Calculated properties

Q: What does PBE+U give for Li2MnV3O10 in Pm?
A: The lattice constant a is 4.808 angstrom, the cell length b is 3.593 angstrom, the lattice constant c is 11.62 angstrom and the β angle of the conventional unit cell is 91.00 deg.